DFT results

compound & symmetry & case & theory & result & experiment \\
\hline
Ti₆Fe₇Al₁₆ & Fm3̄m, #225 & - & r2SCAN meta-GGA & density 4.42 g/cm³; energy above competing phases 51 meV/atom; cohesive energy 4.41 eV/atom; states at Fermi level 0.46 per eV per atom & - \\
orthorhombic Sr₂Si & - & - & r2SCAN+rVV10 & density 3.42 g/cm³; energy above competing phases -37 meV/atom; cohesive energy 3.38 eV/atom & - \\
CoWTeO₆ & P2₁2₁2, #18 & - & r2SCAN+U+rVV10 & density 6.72 g/cm³; energy above competing phases 57 meV/atom & - \\
InAsSe & P3m1, #156 & - & r2SCAN meta-GGA & density 5.17 g/cm³; energy above competing phases 77 meV/atom; cohesive energy 2.99 eV/atom & - \\
In₄GeSb₂Te & I4̄2m, #121 & - & r2SCAN meta-GGA & density 5.51 g/cm³; energy above competing phases -2 meV/atom; cohesive energy 2.84 eV/atom & - \\
SrZn₄O₅ & P6₃mc, #186 & - & r2SCAN meta-GGA & density 5.34 g/cm³; energy above competing phases 159 meV/atom; cohesive energy 3.94 eV/atom & - \\
Sc₅SbTe₅ & C2/m, #12 & - & r2SCAN+rVV10 & density 5.50 g/cm³; energy above competing phases 25 meV/atom; cohesive energy 4.68 eV/atom; states at Fermi level 0.41 per eV per atom & - \\
Y₅SbTe₄ & I4/m, #87 & - & DFT (PBEsol) & density 6.33 g/cm³; energy above competing phases 16 meV/atom; states at Fermi level 0.54 per eV per atom & - \\
HfSe₂Br₂ & C2/m, #12 & - & r2SCAN+rVV10 & density 6.09 g/cm³; energy above competing phases 16 meV/atom; cohesive energy 4.25 eV/atom & - \\
Ta₂NbPd₃ & Pmma, #51 & - & r2SCAN meta-GGA & density 13.33 g/cm³; energy above competing phases 81 meV/atom; cohesive energy 6.06 eV/atom; states at Fermi level 0.63 per eV per atom & - \\
TmAgPb & P6̄2m, #189 & - & r2SCAN meta-GGA & density 11.26 g/cm³; energy above competing phases 23 meV/atom; states at Fermi level 0.12 per eV per atom & - \\
Ba₃As₂O₆ & R3̄m, #166 & NSP calculation & r2SCAN meta-GGA & density 5.45 g/cm³; cohesive energy 5.06 eV/atom & - \\
Pt₃CuZn₄ & I4/mmm, #139 & - & r2SCAN meta-GGA & density 13.68 g/cm³; energy above competing phases 6 meV/atom; cohesive energy 3.86 eV/atom; states at Fermi level 0.23 per eV per atom & - \\
KPdGa2Ge & C2221 & - & r2SCAN+rVV10 & density 5.89 g/cm³; energy above competing phases 172 meV/atom; cohesive energy 3.37 eV/atom; states at Fermi level 0.26 per eV per atom & - \\
HfTiPd₆ & P6₃/mmc, #194 & - & MS2 & density 11.94 g/cm³; states at Fermi level 0.21 per eV per atom & - \\
ScTa3N6 & P21/m & - & r2SCAN meta-GGA & density 10.22 g/cm³; energy above competing phases 112 meV/atom; cohesive energy 7.01 eV/atom & - \\
Ti2V2Ru & I4/mmm & - & r2SCAN meta-GGA & density 6.70 g/cm³; energy above competing phases -7 meV/atom; cohesive energy 5.36 eV/atom; states at Fermi level 0.65 per eV per atom & - \\
MgIr₂O₆ & P3̄1m, #162 & - & r2SCAN meta-GGA & density 8.40 g/cm³; energy above competing phases 111 meV/atom; cohesive energy 4.90 eV/atom & - \\
orthorhombic GeS & Pnma & - & rev-vdW-DF2 & density 4.15 g/cm³; energy above competing phases -81 meV/atom & density 4.24 g/cm³ (orthorhombic) \\
perovskite CsCaF₃ & - & - & r2SCAN meta-GGA & density 4.14 g/cm³; energy above competing phases -11 meV/atom; cohesive energy 4.82 eV/atom & - \\
ZnIn2SeS3 & P2/m & - & r2SCAN+rVV10 & density 4.70 g/cm³; energy above competing phases 13 meV/atom; cohesive energy 3.50 eV/atom & - \\
Li₄MnW₃O₁₂ & P1, #1 & - & r2SCAN+U & density 6.53 g/cm³; energy above competing phases 69 meV/atom & - \\
V2ReOs & Fm-3m & - & r2SCAN meta-GGA & density 14.52 g/cm³; energy above competing phases 2 meV/atom; cohesive energy 6.65 eV/atom; states at Fermi level 0.72 per eV per atom & - \\
CaNi₄Zn & P6̄m2, #187 & - & r2SCAN+rVV10 & density 6.87 g/cm³; energy above competing phases 2 meV/atom; cohesive energy 4.08 eV/atom; states at Fermi level 0.96 per eV per atom & - \\